First-principles data

HISS run on H interstitial in amorphous In-Ga-Zn-O (In:Ga:Zn = 5:1:6), number of atoms: 162, sample index: 7, Fermi level: CBM, reference: ½H2 (remark: a learned potential made the glass; not checked against measurements) finished: E_f at the most stable site (q = +1) = -0.90 eV, E_form at the most stable site (q = -1, hydride only for q = -1) = 0.37 eV